Simulation summary

- ordered Al$_{1.5}$Ga$_{0.5}$S$_{3}$ in R3, #146, +2.25% strain along the [0001] axis, no transverse cell relaxation: DFT (PBE) static dielectric constant 20
- Si6 Ta1 Ti1 V1 in P2, #3, +1% [010] uniaxial strain: PET-MAD-S 1.6 (machine-learned potential) volume 14 Å³/atom
- ordered Cd$_{0.5}$Zn$_{0.5}$Te in Cm, #8, (001)-plane biaxial strain: +3%, cell clamped out of plane: HSE06@PBE calculated band gap 1.4 eV
- Ba1 O6 Pb1 Sn2 in P4/mmm, #123, -3% [110] uniaxial strain: r2SCAN meta-GGA calculated smallest direct gap 2.155 eV
- Cd2 F8 K1 Sc1 in Cm, #8: DFT (PBE) calculated band gap 3.7 eV
- Ba2TiSnO6 in Pmm2, at 6 GPa: DFT (PBE) lattice constant a 4.062 Å, lattice constant b 8.079 Å, lattice constant c 4.109 Å, density 6.615 g/cm³, mean distance to the nearest neighbour 2.137 Å, shortest distance from Sn to its first shell of neighbours 2.031 Å
- Hf2 K1 O6 Sc1 in P4/mmm, #123: DFT (PBE) volume 13 Å³/atom
- Bi2 Sb2 Se3 Te3 in Pm, #6: PBE+D3(BJ) lattice constant a 7.282 Å, lattice constant b 4.206 Å, lattice constant c 10.02 Å, density 7.144 g/cm³, mean distance to the nearest neighbour 2.946 Å, β of the conventional cell 104.0 °
- ordered NbSe$_{1.5}$S$_{0.5}$, ultrathin sheet, both in-plane lattice constants changed by +1.5%: PET-MAD-S 1.6 (machine-learned potential) energy relative to the unstrained cell 5.241 meV/atom, mean in-plane stress, positive in tension 1.587 N/m
- Mo2 S6 W1 in Cm, #8, -0.75% [010] uniaxial strain: optB88-vdW calculated smallest direct gap 1.347 eV
- LiMg2Pd in Fm-3m: DFT-LDA density of states within about 0.2 eV of the Fermi level 0.400 states/eV per atom, mean Fermi velocity 8.261 10⁵ m/s
- Ga2 Ge1 In2 Te5 in R3m, #160, biaxially strained by -1% in the (0001) plane: PET-OMat-S (machine-learned potential) volume 28 Å³/atom
- ordered Sn$_{0.2}$Si$_{0.3}$Ge$_{0.5}$ in R3m, #160: PET-OMat-S (machine-learned potential) volume 25 Å³/atom
- O8 Ti1 V2 W1 in P2/m, #10, under 2 GPa: DFT (PBEsol) calculated band gap 0.0 eV
- B4 Rh5 in P6$_{3}$/mmc, #194, -1.5% strain along the [11$\bar{2}$0] axis, no transverse cell relaxation: DFT (PBEsol) (remark: doubtful) density of states within about 0.4 eV of the Fermi level 0.321 states/eV per atom
- ScTaIn2As2 in F222: PET-OMAD-S (machine-learned potential) formation energy -0.2 eV/atom